Calculated properties

At the HSE06 level, orthorhombic Au2CuAgIn4Te8 [Amm2] (remark: doubtful: it includes the strain energy of another functional's geometry) shows an energy of mixing from AuCuIn2Te4 and AuAgIn2Te4 in the I-42m structure of 2.388 meV/atom.